BaF2 (111), reaction Ba(HCOO)2* → Ba vacancy + Ba(HCOO)2(g) at a top Ba atom (originally bonded to 7 F), 1.48 nm² surface cell by HSE06-D3(BJ)//r²SCAN+rVV10 (remark: not checked against measurements) → desorption energy of the etch product 5.17 eV
substrate-free film of 10 cation layers cut parallel to (11-20) from a wurtzite-type ZnO crystal (P63mc), each face losing 1 O per 29 Å² and gaining 2 Cl for every O lost by r²SCAN on r²SCAN+rVV10 geometries (remark: not checked against measurements) → surface energy (mean of both faces, relative to the crystal and free HCl and H2O at 0 K) 0.15 J/m², energy relative to the bulk wurtzite (P63mc) phase and free HCl and H2O at 0 K 26.5 meV per cation, energy change from the bare film (per O replaced by 2 Cl, taking up HCl and giving off H2O, negative if favorable) -1.852 eV, magnitude of the difference between its faces' vacuum levels 0.01 eV
initially bare ZrN(100), after adsorbing 19.1 S per nm², reaction H2S(g) → S(surface) + H2(g), 0.84 nm² cell by r²SCAN+rVV10 (remark: not checked against measurements; a rebuilt layer, which a real surface needn't reach; the slab may be too thin) → mean reaction energy (from zero up to this coverage) -0.68 eV
Hf0.5Zr0.5O2 (orthorhombic, Pca21, polar) with 3.12% of the anions replaced by Se, 0 GPa, one Hf16Zr16O62Se2 quasirandom supercell, spatially uniform +P to −P switching, cross-plane oxygen motion through Pbcm by r²SCAN+rVV10 (remark: this method missed its lab check; real films switch at far lower fields) → intrinsic coercive field from the path's steepest slope (forward) 11.7 MV/cm, intrinsic coercive field from the path's steepest slope (backward) 11.8 MV/cm
Ni impurity in a Σ7 [-111](321) symmetric tilt boundary of BCC Mo, solute coverage 1.08 atoms/nm² by PBEsol (remark: the same calculation in r2SCAN missed its lab check) → segregation energy from its most stable site in bulk Mo (negative if bound) (most stable site) -1.29 eV
HZO (P21), lead replacing hafnium, alloy with ordered site occupancies by r²SCAN (remark: this charge state isn't settled) → Bader charge of the Pb atom (defect charge +2) 2.21 e
CCCHCHCO(ads) → CHCHCC(ads) + CO(ads) on Rh(100) by rev-vdW-DF2 → C-C distance in the transition state (breaking bond) 1.75 Å, magnitude of the transition state's imaginary frequency (rigid slab) 367 cm-1, net Bader charge on the adsorbate in the transition state -0.72 e, zero-point correction to the forward barrier -0.05 eV
interstitial F at the coincidence interface of Si-terminated CoSi2(111) with N-terminated wurtzite AlN(000-1), 1 solute per 1.10 nm², 9:13 surface unit cell match, twist angle 13.9°, AlN strain 0.7% and 0.7% by r²SCAN (remark: not checked against measurements; an idealized interface, with no sites tried inside the AlN) → segregation energy from its most stable form, which pushes one Co off its site into an interstice, in bulk CoSi2 (negative if bound) (most stable site) -1.85 eV
α-calcium fluoride, interstitial hydrogen adjacent to a fluorine interstitial, charge 0, C3v symmetry, local vibrational mode: the 3rd highest of 4 by PBEsol at r²SCAN's lattice → harmonic wavenumber 538 cm-1
the reaction CH3NCH2* → CH3NCH* + H* on Si-terminated Mo5Si3(110) by r²SCAN+rVV10//rev-vdW-DF2 (remark: not checked against measurements) → reaction energy (each species adsorbed separately) 0.14 eV
H_i in a-Ga-Sn-Zn-O (Ga:Sn:Zn = 1:2:4), q = -1, hydroxyl with O–Zn = 1.99 Å and O–Sn = 2.05 Å, next O at 1.71 Å from H by r²SCAN (remark: a learned potential made the glass; this method's wavenumbers just missed their lab check) → harmonic O-H stretch wavenumber 3383 cm-1, O-H bond length 0.980 Å, Bader charge of H 0.62 e
tantalum (Im-3m), Rh solute by RPBE on r²SCAN geometries (remark: the same calculation in r2SCAN missed its lab check) → equilibrium activation energy of diffusion as an interstitial, from its most stable site 4.02 eV
a shorted capacitor of polar (Pca21) HfO2 (001) between Mo(110) electrodes, 8 cation planes thick, bcc Mo strained to fit the film, abrupt single-domain model, polarization counted from cubic fluorite, with 1/2 H added for each outermost cation at its top interface, polarized away from the top interface, planes counted from the interface that the polarization points away from by r²SCAN+rVV10 (remark: not checked against measurements) → density of states at the Fermi level in cation plane 7 0.0073 per eV per cation, density of states at the Fermi level in cation plane 8 0.18 per eV per cation
SiH2(NHtBu)2 adsorbed on a free monolayer of WSe2, undissociated, 0.66 molecules/nm² by rev-vdW-DF2//r²SCAN+rVV10 (remark: not checked against measurements) → adsorption energy (negative if bound) -0.60 eV
monoclinic P21/c Hf0.5Zr0.5O2 co-doped with Sr (6.25%) and W (6.25%) on the cation sublattice, 0 GPa, Hf14Zr14Sr2W2O64 quasirandom supercell, single configuration by r²SCAN → mean static permittivity (at fixed strain) 21.5, lowest principal static permittivity (at fixed strain) 17.2, middle principal static permittivity (at fixed strain) 22.4, highest principal static permittivity (at fixed strain) 24.8
the aqueous cleavage of the Ge-Ge bond of GeH(GeH3)2-GeH3 (a cluster model of germanium) by acid hydrolysis with H3O⁺, 3 further explicit waters, etchant at 1 mol/L, dissociative path by ωB97M-V/SMD//B3LYP-D4 (remark: this method missed its lab check; no saddle was found, so a constrained structure stands in for it) → electronic energy of the second transition state relative to the separated reactants (Ge-O forms) 88.1 kJ/mol
amorphous Ga-Zn oxide (Ga:Zn = 2:1), Ga atom (bonded to 4 O; 3.76 Å from the defect) at an O vacancy holding two H (charge 0; as two H on metals; the missing O was bonded to 2 Ga and 2 Zn; nearest metals Ga at 2.2 Å, Ga at 2.4 Å, Zn at 2.5 Å, Zn at 2.6 Å and Ga at 3.6 Å) by r²SCAN (remark: such values missed their lab check; a learned potential made the glass) → quadrupole coupling C_Q of ⁷¹Ga 12.2 MHz, field-gradient asymmetry η 0.70
Li/Zr co-doped rocksalt GaN with 8.33% Li and 16.7% Zr on the cation sites, 0 GPa, Ga36Zr8Li4N48 quasirandom supercell, single configuration by LDA (remark: not checked against measurements) → lattice constant a 4.277 Å
second transition state in the aqueous cleavage of the Si-N bond of Si(NH2)2F-N(SiH3)2 (a silicon nitride cluster model) by OH⁻ with N(CH3)4⁺, 3 further explicit waters, etchant at 1 mol/L, its parts already together, associative path; at this point: Si-N breaks and H transfer by ωB97M-V/SMD//B3LYP-D4 → Si-N Wiberg bond order (bond to the leaving group) 0.16, intrinsic atomic orbital charge on the central Si 1.86 e, intrinsic atomic orbital charge on the leaving N -1.37 e
magnesium aluminate spinel, interstitial tantalum by HSE06 (remark: a lower state may be missing; spin-orbit coupling matters here, and is left out; less sure for a partly filled d or f shell; the host's gap may be too narrow; this method missed its lab check) → transition level above valence band (+1/0) 6.08 eV, transition level below conduction band (+1/0) 1.10 eV, transition level above valence band (0/-1) 6.77 eV, transition level below conduction band (0/-1) 0.41 eV
pristine In0.5Ga0.5As(110), O atom (bonded to C, and to Ga of the surface) of intact adsorbed acetic acid, adsorbate coverage of 0.69 per nm² by PBEsol ΔSCF on r²SCAN+rVV10 geometries (remark: not checked against measurements; the alloy is an ordered stand-in; less sure, as electrons probably drifted into a level that the hole pulls down) → core-level O 1s binding-energy shift (relative to O bonded to C in gaseous AcOH) -0.59 eV
amorphous In-Ga-Zn-O (In:Ga:Zn = 2:1:3), Ga atom (bonded to 4 O; 3.75 Å from the defect) at an O vacancy holding one H (charge +1; as H on metal; the missing O was bonded to 2 In and 1 Ga; nearest metals In at 2.1 Å, In at 2.3 Å, Ga at 2.7 Å, Zn at 3.0 Å and Ga at 3.2 Å) by r²SCAN (remark: not checked against measurements; a learned potential made the glass; includes a lasting rearrangement of the glass; without the cell's charged background, about 0.2 eV higher per unit of positive charge; with the core hole its sign may differ) → initial-state Ga 1s binding-energy shift (relative to its element's mean in the defect-free film) -0.14 eV, initial-state Ga 1s binding-energy shift (relative to the same atom without the defect) 0.00 eV
anatase TiO2 (I41/amd), Mn on Ti's site, net spin 4 μB at charge -1 and 5 μB at charge -2 by DD-r²SCAN (remark: a lower electronic state was found; such values missed their lab check) → relaxation energy (charge -1, from the geometry of charge -2) 1.45 eV, Huang Rhys factor (charge -1, from the geometry of charge -2) 26, effective phonon energy (charge -1, along the -1/-2 configuration coordinate) 50 meV, effective phonon energy (charge -2, along the -1/-2 configuration coordinate) 36 meV
β-silicon nitride, titanium replacing silicon adjacent to carbon replacing silicon, energetically preferred configuration in each charge state by DD-r²SCAN (remark: not checked against measurements) → relaxation volume (charge +1, Fermi level at the valence band top) 2.1 Å³, relaxation volume (charge +1, Fermi level at the conduction band bottom) 4.3 Å³
zinc-blende GaP (F-43m), Mn on Ga's site, charge 0, spin 2, about C3v symmetry, nucleus: Ga with 4 P at 2.33 to 2.36 Å, 3.9 Å from the atom with the most spin, mean of 6 alike by HSE06 → net spin on the atom (in its Voronoi cell) 0.013 electrons, net s spin on the atom (in its PAW sphere) 0.004 electrons, net p spin on the atom (in its PAW sphere) 0.007 electrons, net d spin on the atom (in its PAW sphere) 0.001 electrons
antipolar orthorhombic (Pbca) Hf0.5Zr0.5O2 with La on 6.25% of the cation sites and Ta on 6.25% of the cation sites, clamped to the polar phase's (001) plane at 0% biaxial strain, in its own lowest orientation, one quasi-random Hf14Zr14La2Ta2O64 cell by LDA (remark: not checked against measurements) → computed band gap (counting any defect levels) 3.54 eV
single interstitial Rh atom in a-SrTiO3, charge state q = 0, lowest-energy site per supercell, averaged over supercells by DD-PBE0 on r²SCAN geometries (remark: not checked against measurements; a learned potential made the glass) → solution energy (against a free Rh atom) -2.08 eV
tin disulfide (P-3m1), 1T, (0001)[-1100] shear deformation, relaxed-stress conditions for all other components by r²SCAN+rVV10 (remark: the indices depend on the axes' setting, which may be turned 180° about c from the usual one) → strain normal to the plane (at 1.4% shear strain) 0.0 %, strain normal to the plane (at 3.5% shear strain) 0.3 %, strain normal to the plane (at 7% shear strain) 1.3 %, strain normal to the plane (at 8.8% shear strain) 2.0 %, strain normal to the plane (at 10.5% shear strain) 2.8 %, strain normal to the plane (at 12.2% shear strain) 3.8 %
hafnium (P63/mmc), interstitial palladium diffusion by PBEsol on r²SCAN geometries (remark: the same calculation in r2SCAN missed its lab check) → energy of the highest saddle above the substitutional guest 2.40 eV
cubic yttrium oxide (Ia-3), vanadium replacing yttrium, Y site with O coordination number 6 and average bond distance 2.28 Å, supercell moment 1 μB for charge +1, 2 μB for charge 0 by HSE06 → transition level above valence band (+1/0) 2.58 eV, transition level below conduction band (+1/0) 3.08 eV
hydroxylated monoclinic HfO2(-111), with 2.3 terminal OH and 2.3 bridging OH per nm², C atom (in C10H24N3W; bonded to N and 3 C; C-N 1.44 Å, C-C 1.53 to 1.54 Å) of the adsorbed product of the step O-H* + W(NtBu)2(NMe2)2 → O-W(NtBu)2(NMe2)* + HNMe2, coverage 0.76 per nm² by HSE06 ΔSCF on r²SCAN+rVV10 geometries (remark: not checked against measurements; the product may have lower forms) → core-level C 1s binding-energy shift (relative to C bonded to N and 3 C in gaseous W(NtBu)2(NMe2)2) 0.23 eV
hydroxylated β-Ga2O3(010), with 5.8 terminal OH and 5.8 bridging OH per nm², recoil ejection of H from the surface, H recoil perpendicular to and away from the surface, outermost site, 1 H–O surface bond, cell area 1.37 nm², 0 K by PBEsol on r²SCAN geometries (remark: not checked against measurements) → frozen-atom removal energy (to take neutral H far away with every atom frozen) 5.68 eV